{"compound": "monoclinic ZrO2", "space_group": "P21/c", "system": "Mg on Zr's site next to Ta on Zr's site, charge 0, spin 1/2, about C1 symmetry", "method": "DD-PBE0 on HSE06 geometries", "remark": "this charge is never the stable one", "summed spin population Σρ(Mg) [electrons]": 0.00, "summed spin population Σρ(O) [electrons]": 1.03, "summed spin population Σρ(Ta) [electrons]": 0.00, "summed spin population Σρ(Zr) [electrons]": -0.03}
{"compound": "MgO", "system": "substitutional Pd on the Mg site (PdMg), charge -1, spin 1/2, about D4h symmetry", "method": "PBEsol on HSE06 geometries", "summed spin population Σρ(Mg) [electrons]": 0.01, "summed spin population Σρ(O) [electrons]": 0.29, "summed spin population Σρ(Pd) [electrons]": 0.70}